Calculated properties

| Formula | Symmetry | Theory | Average volume per atom [A^3/atom] |
|---|---|---|---|
| Y3Mg3PdCuGa | No. 174 | r²SCAN | 21.9 |
| Pd9ZnSb2 | P4/mmm | r²SCAN | 15.7 |
| Sm7Rh3 | No. 186 | r²SCAN | 27.1 |
| CuSb2S4 | Fd-3m | r²SCAN | 22.2 |
| Pt3B | No. 17 | r²SCAN | 13.8 |
| SrMgAl4 | No. 191 | r²SCAN | 22.4 |
| VW2Si6 | No. 21 | r²SCAN | 13.1 |
| LiScPtIn | F-43m | r²SCAN | 17.3 |
| LaMg2Zn | F-43m | r²SCAN | 23.9 |
| Ti4MnFe | No. 123 | r²SCAN | 14.8 |
| Cs3AlSb2 | No. 72 | r²SCAN+rVV10 | 43.7 |
| La5P4S | No. 71 | r²SCAN+rVV10 | 27.2 |